Computed values

Cu₂NiSn (#129) by LDA -> electronic DOS in a window of about ±0.2 eV centered on the Fermi energy 0.443 states/eV per atom
Ru₃PtNiAl₅ (#99) by WC -> electronic DOS in a window of about ±0.2 eV centered on the Fermi energy 0.432 states/eV per atom
TlGeSbBr₆ (#149) by PET-OMAD-S (machine-learned potential) -> second-order elastic constant C44 6.95 GPa, ν (Hill average) 0.356, polycrystalline longitudinal elastic wave velocity v_l 2.189 km/s, shear sound speed (polycrystalline) 1.034 km/s, Debye characteristic temperature from elastic data 106.0 K
1T-VTe₂ (#164), biaxial ε_∥ = +1.5%, (0001) plane by rev-vdW-DF2 -> theoretical E_gap 0.00 eV